DFT results

Calculations on MgCN2 (R-3m, No. 166) (uniaxial strain ε = -3% along [0001]) with r2SCAN+rVV10 yield a cell volume per atom of 10.6 Å3/atom.
Calculations on CdZnMg4O6 (C2, No. 5) (uniaxial strain ε = -1% along [010]) with HSE06 yield a cell volume per atom of 10.0 Å3/atom.
Calculations on La2Ba2O5 (P4/mmm, No. 123) with HSE06 yield a cell volume per atom of 20.4 Å3/atom.
Calculations on CdSbO2F (P21/m, No. 11) with SevenNet-0+D3(BJ) (machine-learned potential) yield a cell volume per atom of 15.7 Å3/atom.